Simulation summary

Compound, Space group, System, Theory, Result
PtCo3Fe3Mn, "Pm, No. 6", 2 + 2 superlattice, DFT-PBEsol, ρ_calc 10.53 g/cc; average distance from each atom to its closest neighbor 2.404 Å; unit cell dimension a 5.682 Å; length of lattice vector b 4.086 Å; unit cell dimension c 8.079 Å; conventional unit cell angle β 90.04 deg
ZnRu2Y3, "P4/mmm, No. 123", -, DFT (r2SCAN), mean atomic volume 20.7 Å³/atom